formula; symmetry; functional; remark; result
TiRh4Zn2Ge; P4/mmm; PET-OMat-S (machine-learned potential); without LO-TO splitting; highest optical phonon frequency at Γ 273 cm⁻¹
tetragonal ordered In₀.₂₅Al₀.₇₅P₀.₅Sb₀.₅; P4̄m2, tetragonal; DFT-HSE06; -; "elastic constant C13 49.11 GPa; elastic constant C33 99.37 GPa; elastic constant C44 46.63 GPa; ν (Hill average) 0.265; estimated Vickers hardness (empirical correlation) 5.579 GPa; isotropic aggregate V_P 5.370 km/s"